Calculated properties

* monoclinic TiSn$_{3}$S$_{6}$Se$_{2}$ [C2], -1.6% (100) biaxial strain: PBEsol strain energy per atom 2.371 meV atom⁻¹, mean in-plane normal stress in the tension-positive convention -0.985 GPa
* hexagonal ordered Cs$_{2}$KSb$_{0.5}$P$_{0.5}$ [P$\bar{6}$m2], +2% [0001] uniaxial strain, lateral dimensions fixed: r2SCAN strain energy per atom 1.009 meV atom⁻¹, σ (uniaxial, tension positive) 0.383 GPa
* C10H14MgN4O8 [P-1], -1.5% biaxial strain in the (001) plane: SevenNet-l3i5+D3(BJ) (machine-learned potential) strain energy per atom 0.357 meV atom⁻¹, mean in-plane normal stress in the tension-positive convention -0.407 GPa
* tetragonal strontium nickel phosphide (SrNi$_{2}$P$_{2}$) [I4/mmm], +1.2% (110) biaxial strain: SevenNet-l3i5 (machine-learned potential) strain energy per atom 1.093 meV atom⁻¹, mean in-plane normal stress in the tension-positive convention 0.857 GPa
* Pt8SeS7 [P1], -0.8% uniaxial strain along [010]: r2SCAN strain energy per atom 0.504 meV atom⁻¹, σ (uniaxial, tension positive) -1.122 GPa
* orthorhombic Ga$_{3}$Al$_{2}$AsNP$_{3}$ [C222$_{1}$], +1.5% (001) biaxial strain: GFN1-xTB (tight binding) strain energy per atom 2.826 meV atom⁻¹, mean in-plane normal stress in the tension-positive convention 1.496 GPa
* Hf6RhPb2 [P-62m], +2% uniaxial strain along [0001]: r2SCAN (remark: doubtful) strain energy per atom 2.362 meV atom⁻¹
* hexagonal ordered SrAuP$_{0.5}$As$_{0.5}$ [P$\bar{6}$m2], +2.4% uniaxial strain parallel to [11$\bar{2}$0]: PBEsol strain energy per atom 5.250 meV atom⁻¹, σ (uniaxial, tension positive) 3.023 GPa
* trigonal ordered Hf$_{0.75}$Zr$_{0.25}$Sb$_{0.5}$As$_{0.5}$ [P$\bar{3}$m1], (10$\bar{1}$0)-plane biaxial strain: +3%, cell clamped out of plane: r2SCAN strain energy per atom 31.59 meV atom⁻¹, mean in-plane normal stress in the tension-positive convention 7.314 GPa
* Heusler TiRu$_{2}$Si, +0.5% uniaxial strain parallel to [110]: PET-OMat-S (machine-learned potential) strain energy per atom 0.320 meV atom⁻¹, σ (uniaxial, tension positive) 1.542 GPa
* monoclinic ZrTi$_{2}$PdNi$_{3}$P$_{4}$ [Pm], +3% (001) biaxial strain: CHGNet 0.3.0 (machine-learned potential) strain energy per atom 8.746 meV atom⁻¹, mean in-plane normal stress in the tension-positive convention 3.120 GPa
* tetragonal HfSi$_{5}$N$_{8}$ [I$\bar{4}$], (001)-plane biaxial strain: +3%, cell clamped out of plane: SCAN+rVV10 strain energy per atom 30.33 meV atom⁻¹, mean in-plane normal stress in the tension-positive convention 15.49 GPa
* 2H delafossite CuAlO$_{2}$, +2.4% [11$\bar{2}$0] uniaxial strain, lateral dimensions fixed: vdW-DF-C09 strain energy per atom 5.231 meV atom⁻¹, σ (uniaxial, tension positive) 6.689 GPa
* monoclinic ordered Sn$_{0.5}$Ge$_{0.5}$ [C2/m], -0.8% (001) biaxial strain: GFN1-xTB (tight binding) strain energy per atom 0.994 meV atom⁻¹, mean in-plane normal stress in the tension-positive convention -0.757 GPa
* tetragonal intermetallic WPd$_{3}$Cu$_{2}$ [P4/mmm], (001)-plane biaxial strain: +2%, cell clamped out of plane: r2SCAN (remark: doubtful) strain energy per atom 14.19 meV atom⁻¹
* antiperovskite Ca$_{3}$SnO [Pm$\bar{3}$m], +1.5% (110) biaxial strain: PBEsol+D3(BJ) strain energy per atom 4.204 meV atom⁻¹, mean in-plane normal stress in the tension-positive convention 2.209 GPa
* tetragonal ordered BaSn$_{0.5}$Ge$_{0.5}$O$_{3}$ [P4/mmm], +2.4% (001) biaxial strain: rigid-ion Morse (force field) strain energy per atom 11.24 meV atom⁻¹, mean in-plane normal stress in the tension-positive convention 5.535 GPa
* In2TiF6 [P-3m1], +1.6% uniaxial strain along [1-100]: PET-MAD-S 1.6 (machine-learned potential) strain energy per atom 0.303 meV atom⁻¹, σ (uniaxial, tension positive) 0.284 GPa
* cubic Cs$_{2}$NaCoC$_{6}$N$_{6}$ [Fm$\bar{3}$m], +1.2% (001) biaxial strain: MACE-MPA-0 (machine-learned potential) strain energy per atom 0.927 meV atom⁻¹, mean in-plane normal stress in the tension-positive convention 0.575 GPa
* cubic intermetallic TiIrCu$_{4}$ [F$\bar{4}$3m], +1.2% (001) biaxial strain: r2SCAN (remark: doubtful) strain energy per atom 3.683 meV atom⁻¹
* cubic intermetallic VRh$_{3}$ [Pm$\bar{3}$m], +1.6% (111) biaxial strain: CHGNet 0.3.0 (machine-learned potential) strain energy per atom 6.458 meV atom⁻¹, mean in-plane normal stress in the tension-positive convention 4.418 GPa
* UFe3B2 [P6/mmm, #191], +4.5% isotropic strain within the (0001) plane: HSE06 strain energy per atom 76.75 meV atom⁻¹, mean in-plane normal stress in the tension-positive convention 24.46 GPa
* 2H-GaP, +2.25% shear deformation between [1$\bar{1}$00] and [11$\bar{2}$0]: GFN1-xTB (tight binding) strain energy per atom 1.393 meV atom⁻¹, shear stress σ$_{s}$ 0.891 GPa
* orthorhombic ordered Rb$_{0.5}$K$_{0.5}$CO [Cmcm], -1.5% uniaxial strain parallel to [010]: CHGNet 0.3.0 (machine-learned potential) strain energy per atom 1.043 meV atom⁻¹, σ (uniaxial, tension positive) -1.260 GPa